Simulation summary

## gas-phase dissociative electron attachment e⁻ + HCOOMe → O2CH + CH3⁻, parent molecule: methyl formate
B2GP-PLYP-D3(BJ)//ωB97X-D3(BJ) results
remark: not checked against measurements
thermochemical threshold at 0 K: 3.93 eV